DFT results

Na12CaO7 in R-3 was studied in r2SCAN+rVV10, where its bulk modulus B0 equals 44 GPa.
Within r2SCAN, Ba16HfOsW6O40 in P1 is found to have a bulk modulus B0 of 81 GPa.
Zr₃TaN₄ in Pm3̄m, #221 was studied in r2SCAN, where its bulk modulus B0 equals 283 GPa.
Ba₄Cu₃O₇ in P4₂/mmc, #131 was studied in r2SCAN+U, where its bulk modulus B0 equals 87 GPa.
Within r2SCAN, Ba₄Hf₄O₁₁(O₂) in Immm, #71 is found to have a bulk modulus B0 of 167 GPa.
Within r2SCAN, Sc₄SiTe₃ in P2/c, #13 is found to have a bulk modulus B0 of 67 GPa.
Y3IrO6 in R-3 was studied in r2SCAN+rVV10, where its bulk modulus B0 equals 147 GPa.
Within r2SCAN+rVV10, Sr₅N₃ in Cmcm, #63 is found to have a bulk modulus B0 of 48 GPa.
Pt2Si3 in P-4m2 was studied in r2SCAN, where its bulk modulus B0 equals 133 GPa.
Within r2SCAN, CaTaO₃ in Pnma, #62 is found to have a bulk modulus B0 of 185 GPa.
HgZn4TeSe4 in Imm2 was studied in r2SCAN+rVV10, where its bulk modulus B0 equals 61 GPa.
Within r2SCAN, Sr₃IrO₆ in P2₁/c, #14 is found to have a bulk modulus B0 of 115 GPa.